Simulation summary

parakeldyshite (ZrNa2Si2O7) | r2SCAN meta-GGA | stiffness coefficient c45 8.1 GPa | stiffness coefficient c46 23.4 GPa | stiffness coefficient c56 -17.3 GPa